## tetragonal La₂Zn₂AsSbO₂ (P4mm)
SevenNet-0 (machine-learned potential) results
G_Hill: 24.18 GPa
Young's modulus (Voigt–Reuss–Hill average): 63.80 GPa
stiffness matrix element C11: 111.8 GPa
stiffness matrix element C12: 46.89 GPa
stiffness matrix element C13: 40.00 GPa
stiffness matrix element C33: 69.42 GPa

## rhombohedral Zn₃Ga₅ (R3̄m)
PBEsol results
remark: doubtful
N(E) within ~0.4 eV of EF: 0.371 states/eV per atom

## tetragonal ScAl₂Si (P4/mmm), In substitutional on Al, substituted fraction x = 1/16
LDA results
N(E) within ~0.4 eV of EF: 0.400 states/eV per atom

## tetragonal Fe₃CoNi(110) surface (P4mm), 3.5 Å thick
HISS results
calculated energy gap: 0.0 eV

## trigonal WMoAl₂N₄ (P3m1), P substitutional on N (next to 4 Al), substituted fraction x = 1/16
N12 results
remark: doubtful: it includes the strain energy of another functional's geometry
substitution energy E_sub: 4.6 eV

## BaSnO3 (Imma), Sr substituting for Ba, 1 in 6
HSE06 results
calculated maximum bandgap in the neighbourhood of the Fermi energy: 2.740 eV
calculated electronic gap between occupied and empty levels: 2.740 eV
lab value: undoped BaSnO3 (cubic perovskite, Pm-3m): band gap 2.99 eV (single crystal, 297 K, indirect, optical transmission)

## L10 VPt(110) surface, 17.0 Å thick
WC results
N(E) within ~0.2 eV of EF: 0.923 states/eV per atom

## hexagonal Zr₂VCo₃(101̄0) surface (P6₃/mmc), 8.7 Å thick
HSE06 results
calculated energy gap: 0.0 eV